## a-SiCN:H with 39 at.% H (modeled as Si36N22C28H54), reaction Si-N + HF → Si-F + H-N of one molecule with one Si-N bond, for cleavage of one 1.79 Å bond chosen for its low final-state energy, with attack on Si bound to 4 N and the leaving N bridging 3 Si at 112° and 127° to the cleaved bond
PBE0-D3(BJ) on r2SCAN+rVV10 geometries results
remark: the same calculation in r2SCAN+rVV10 missed its lab check on reaction energies; the glass is a bond-switching model; the molecule splits at another bond first
overall reaction energy from the free gas molecule and guest-free glass to the product (negative if downhill): -2.08 eV

## In-Ga-Zn oxide (amorphous, 1:1:2 metal atomic ratio), O atom (bonded to 1 In and 3 Zn at 1.87 to 2.18 Å), quenched sample no. 1, free of defects
r2SCAN with semicore states results
remark: such values missed their lab check; a learned potential made the glass
C_Q (e²qQ/h) of ¹⁷O: -3.14 MHz

## c-indium sesquioxide, Al substitutional on In (Al_In), +2 charge state, on the S6 indium site
DFT-r2SCAN results
on-site force constant of Al along the softest direction: 8.3 eV/Å²
Al self-force constant in the principal direction of intermediate stiffness: 19.1 eV/Å²
Al self-force constant along the stiffest principal axis: 24.6 eV/Å²

## aluminum nitride (AlN) in P63mc, B4 phase, fixed isotropic pressure 4 GPa, tensile axis [2-1-10], all other stresses relaxed, hydrostatic state as the reference for stress and strain
DFT-r2SCAN results
true stress σ at a tensile strain of 15%: 34.4 GPa
true stress σ at a tensile strain of 16.2%: 34.3 GPa

## single Mn atom on free-standing graphene with a C monovacancy whose 3 edge atoms are substituted by N, at the highest point of the minimum-energy path through the sheet
r2SCAN+rVV10 results
remark: the spin state depends on the k-mesh
local magnetic moment on the Mn atom from Hirshfeld partitioning: 2.83 Bohr magnetons
net spin moment: 2 Bohr magnetons

## NbAl3 in I4/mmm, H trapped at a vacancy of Al, the lowest of the inequivalent Al sites, H next to 2 Nb and 2 Al
DFT-r2SCAN results
closest H-Nb contact: 2.05 Å
closest H-Al contact: 2.28 Å
d(H–V_Al) with the vacancy at the nearest ideal Al site: 1.08 Å

## amorphous-phase Ga2O3, Ga atom (bonded to 4 O; to 5 O without the defect; 2.97 Å from the defect) at an O vacancy (charge +2; the missing O was bonded to 3 Ga; nearest metals Ga at 2.0 Å, Ga at 2.1 Å, Ga at 2.7 Å, Ga at 3.0 Å and Ga at 3.0 Å)
LAK on r2SCAN geometries results
remark: such values missed their lab check; a learned potential made the glass
⁷¹Ga C_Q: 18.4 MHz

## ordered Hf0.5Zr0.5O2 in Pc, Ti substitutional on Hf (Ti_Hf), polar orthorhombic, layer-by-layer Hf/Zr ordering on (001), defect charge 0
DFT-r2SCAN results
remark: such values missed their lab check
O 1s E_B(defective) − E_B(pristine) in the initial-state picture for an atom 1.9 Å from the defect centre: 0.38 eV
O 1s binding energy shift from the defect-free crystal in the initial-state approximation, for one atom 2.0 Å from the defect centre (lower value of 2 site types at this distance): 0.12 eV
O 1s BE shift vs. defect-free bulk in the initial-state approximation (single atom 2.0 Å from the defect centre, higher-valued of 2 environments at this distance): 0.20 eV
mean initial-state O 1s binding energy shift of 2 atoms at 2.1 Å from the defect centre, relative to the pristine crystal: 0.03 eV
O 1s E_B(defective) − E_B(pristine) in the initial-state picture for an atom 2.2 Å from the defect centre: -0.06 eV
O 1s E_B(defective) − E_B(pristine) in the initial-state picture for an atom 2.4 Å from the defect centre: -0.22 eV

## H_O at the 180° domain wall on (010) in polar orthorhombic HfO2 (space group Pca2_1), no sign change of the tetragonal X_2⁻ mode, polar layers in register, net charge +1, defect at fractional position (0.25, 0.75, 0.25) of the nonpolar parent, O site with CN = 3, wall area 53 Å² per defect
HSE06 on r2SCAN+rVV10 geometries results
remark: not checked against measurements; uncorrected for its images' field, which can attract the wall
defect–domain-wall binding energy (positive = attractive): 0.046 eV
magnitude of the defect energy difference between the two domains: 0.006 eV

## non-crystalline Al2O3 with 7.2 surface OH groups per square nanometer, bis(cyclopentadienyl)dimethylhafnium adsorbed, surface cell area 1.11 nm²
HSE06-D3(BJ)//r2SCAN+rVV10 results
remark: not checked against measurements; includes a surface proton's move; one patch of a glass that a learned potential made; the slab has a lower form
non-dissociative adsorption energy (negative if bound): -1.11 eV

## indium(III) antimonide (InSb) in F-43m, (111) coherent twin boundary, rotation twin, stretched equally by 2% along both in-plane directions
LDA on r2SCAN geometries results
change in electron potential energy across the fault in the direction of the cation face: 0.005 eV

## gas-phase dissociative ionization e⁻ + AlMe(OSiH3) → AlMe + SiH3O⁺ (rearranged) + 2 e⁻
B2GP-PLYP-D3(BJ)//ωB97X-D3(BJ) results
remark: not checked against measurements
thermochemical reaction threshold ΔE(0 K): 10.48 eV

## clean RuAl(110) slab, Zr atom (bonded to 4 N, and to Al of the surface) of intact adsorbed Zr(NMe2)4, θ = 1.00 nm⁻²
r2SCAN ΔSCF on r2SCAN+rVV10 geometries results
remark: its lab check passed, but had no case like this; its calibration, in a metal, may not carry over; less sure for a transition metal in a compound
E_B(Zr 3d5/2) (E_F = 0, calibrated to one experimental line): 180.02 eV

## polar orthorhombic hafnium dioxide in Pca21, Al substitutional on Hf (Al_Hf), charge 0, spin 1/2, about C1 symmetry, nucleus: O with 1 Al at 1.97 Å and 2 Hf at 2.36 to 2.44 Å, with the most spin
DFT-HSE06 results
remark: a lower, rearranged state exists; the electron may be partly the host's own
smallest-magnitude principal value of the ¹⁷O hyperfine tensor: 72.9 MHz
oxygen-17 hyperfine interaction tensor eigenvalue with the middle absolute value: 73.1 MHz
largest-magnitude principal value of the ¹⁷O hyperfine tensor: -298 MHz
core spin-polarisation contribution to A_iso(¹⁷O): 106 MHz

## Sc- and Ta-codoped o-Hf0.5Zr0.5O2 (Pca2₁), Sc at 12.5% and Ta at 12.5% of the cation sublattice, cell and ions relaxed to zero stress, single Hf12Zr12Sc4Ta4O64 SQS cell, single-domain state, 1 along the long axis, 3 along P measured from the fluorite phase
DFT-r2SCAN results
remark: not checked against measurements
second-order elastic constant C11: 339 GPa
second-order elastic constant C22: 391 GPa
second-order elastic constant C33: 385 GPa
second-order elastic constant C23: 124 GPa
second-order elastic constant C13: 92 GPa
second-order elastic constant C12: 127 GPa

## amorphous In-Ga-Zn oxide (In:Ga:Zn = 2:1:3), Zn atom (neighbours O at 1.93, 1.93, 1.98 and 2.01 Å; nearest metal Zn at 2.84 Å; 4.86 Å from the defect) at an O vacancy (charge +1; the missing O was bonded to 1 In and 2 Zn; nearest metals In at 1.4 Å, Zn at 2.5 Å, Zn at 2.8 Å, In at 3.0 Å and Zn at 3.2 Å)
LAK on r2SCAN geometries results
remark: a learned potential made the glass; this form is never the stable one in HSE06
s-projected atomic spin population (PAW sphere): 0.004 electrons
atomic p spin population (PAW sphere): 0.005 electrons
local d spin magnetization in the PAW sphere: 0.004 electrons

## SiH3Cl(ads) → SiH2Cl(ads) + H(ads) on MoSi2(112) (tetragonal, Si termination, O precoverage 12.1 nm⁻²), supercell area of 1.24 nm²
harmonic transition-state theory on RPBE//rev-vdW-DF2 results
remark: the layer has a lower arrangement that the search missed; the surface itself rearranges; may include a further rebuilding of the surface
log₁₀ of the reaction probability per gas-surface collision at 300 °C, without blocking by the layer: -16.3

## MnP-type iridium monosilicide, crystal structure from r2SCAN, cell edges b, a, c in order of increasing length
r2SCAN + Boltzmann transport with a constant relaxation time results
remark: this method missed its lab check on Hall coefficients for a constant mean free path; the lattice has imaginary phonons at 295 K in one or more functionals; so anisotropic that a polycrystal's value can lie far from the mean
ordinary R_H at 295 K (H ∥ a, low-field limit, negative if electron-like): 5.72 ×10⁻¹⁰ m³/C
ordinary low-field Hall coefficient R_H for B ∥ b at 295 K (negative for electrons): 3.29 ×10⁻¹⁰ m³/C
R_H (ordinary, B → 0, B ∥ c, T = 295 K, negative if electron-like): 3.86 ×10⁻¹⁰ m³/C
ordinary R_H at 295 K (low-field limit, directional average, negative if electron-like): 4.29 ×10⁻¹⁰ m³/C

## Cl at the Σ5 [001] symmetric tilt grain boundary with (310) boundary plane in fcc Ir, replacing Ir, 1.07 solute atoms per nm²
DFT-r2SCAN results
min. Cl-Ir interatomic distance, d_min: 2.40 Å
QTAIM (Bader) atomic charge of the Cl solute: -0.35 e
segregation-induced normal expansion of the grain boundary, relative to the undecorated boundary: 0.04 Å

## perovskite polymorph of PbZrO3, fully relaxed, R3c, pseudocubic setting, a ≤ b ≤ c
DFT (LDA) results
remark: not checked against measurements
average inter-octahedral bond angle at the shared anions: 158.8 deg
maximum deviation from 90° of the angles between lattice vectors: 0.2 deg

## atomic F adsorbed on bare ZrN(100), coverage 0.73 per nm²
rev-vdW-DF2 results
shortest bond length between an F atom of the adsorbate and an Zr atom of the surface: 1.98 Å

## isolated neutral Se–Ir atom pair, energetically most favorable electronic state identified
scalar-relativistic r2SCAN results
ΔE from the lowest to the next-lowest electronic configuration found at R = 2 Å: 0.41 eV

## a 4-atom Pt cluster on Ta(110), lowest form found, unreacted with the surface
RPBE results
remark: the same calculation in r2SCAN+rVV10 missed its lab check
binding energy per atom relative to isolated adatoms (positive = bound): -0.09 eV
dissociation energy for loss of one atom as an isolated adatom: -0.06 eV
energy per atom relative to the bulk metal: -1.60 eV
per-atom atomization energy of the supported cluster, to free atoms and the bare surface: 6.43 eV
fragmentation energy, N → 2 + 2 atoms, both fragments adsorbed: 0.01 eV

## Ca2InN in Cmcm, r2SCAN structure, axes a < c < b
r2SCAN + Boltzmann transport with a constant mean free path results
remark: not checked against measurements
three-axis average of the transverse orbital MR at a field-mean free path product of 100 T nm: 1.6 %
three-axis average of the transverse orbital MR at a field-mean free path product of 1000 T nm: 63 %
longitudinal orbital magnetoresistance Δρ/ρ at Bℓ = 100 T nm, averaged over three axes: 0.40 %
longitudinal orbital magnetoresistance Δρ/ρ at Bℓ = 1000 T nm, averaged over three axes: 14 %

## sinoite (disilicon dinitride oxide), Cl substitutional on N (Cl_N)
DFT-HSE06 results
shortest Cl–Si separation, defect charge +2: 2.12 Å
off-center displacement of Cl (charge state +2): 0.57 Å
shortest Cl–Si separation, defect charge 0: 2.10 Å
off-center displacement of Cl (charge state 0): 2.09 Å
shortest Cl–Si separation, defect charge -1: 2.40 Å
off-center displacement of Cl (charge state -1): 2.10 Å

## electron-impact cracking of MoCl2(OH) gas to MoCl2⁺ + OH + 2e⁻
CCSD(T)//ωB97X-D3(BJ) results
remark: not checked against measurements
thermochemical reaction threshold ΔE(0 K): 12.92 eV

## non-crystalline In-Zn oxide of metal composition In:Zn = 1:3, In atom (bonded to 5 O; 3.99 Å from the defect) at an O vacancy holding one H (charge -1; as H on metal; the missing O was bonded to 1 In and 3 Zn; nearest metals Zn at 2.0 Å, Zn at 2.1 Å, Zn at 2.4 Å, In at 2.5 Å and Zn at 3.1 Å)
DFT-r2SCAN results
remark: not checked against measurements; a learned potential made the glass; it may ionize in a larger cell; metals trap two of the electrons, and in HSE06 such forms are almost never as stable as charge +1; includes a lasting rearrangement of the glass; without the cell's charged background, about 0.2 eV higher per unit of positive charge; with the core hole its sign may differ
In 1s BE shift (initial state only) vs. mean In BE of the defect-free film: 0.30 eV
In 1s binding energy shift without final-state effects, relative to the same atom in the absence of the defect: 0.25 eV

## reaction AlH2* + CuI* → AlH2I* + Cu* on Cu(111)
RPBE//rev-vdW-DF2 results
remark: this method puts whole depositions too far uphill
reaction energy E_rxn, non-interacting separate adsorbates: -0.02 eV

## HF attack on the germanium model cluster Ge(GeH3)F2-GeH3 with Ge–Ge bond rupture in aqueous solution, reactants plus 3 explicit H2O, etchant conc. 1 M, direct non-adduct route
LC-ωPBE-D3(BJ)/SMD//B3LYP-D4 results
remark: this method missed its lab check; the vibrations don't confirm a saddle
Gibbs energy of the first transition state relative to the separated reactants (Ge-F forms, Ge-Ge breaks and 2 H transfers, 25 °C): 161.0 kJ/mol

## silanol-terminated SiO2 (α-cristobalite, (101) face) with 4.9 single ≡Si–OH sites per nm², Zr atom (in C12H34N4Zr; bonded to 4 N, and to O of the surface) of reacted Zr(NEtMe)4 (turned into C12H34N4Zr (with H2 from the slab, on O)), θ = 0.61 nm⁻²
HSE06 ΔSCF on r2SCAN+rVV10 geometries results
remark: not checked against measurements; other products may be lower; less sure for a transition metal in a compound
core-level Zr 3d5/2 binding-energy shift (relative to Zr bonded to 4 N in gaseous Zr(NEtMe)4): 1.77 eV

## single Ti atom on freestanding pristine monolayer 1H-NbS2, at the highest point of the minimum-energy path through the sheet
rev-vdW-DF2 results
E_def(sheet): 5.05 eV

## orthorhombic Pca2₁ ZrO2, ε_biax = -2%, (011) film, monodomain, axes: 1 long, 3 along P (P = 0 in fluorite)
DFT-PBEsol results
remark: not checked against measurements
second-order elastic constant C11: 420 GPa
second-order elastic constant C22: 406 GPa
second-order elastic constant C33: 375 GPa
second-order elastic constant C23: 139 GPa
second-order elastic constant C13: 137 GPa
second-order elastic constant C12: 178 GPa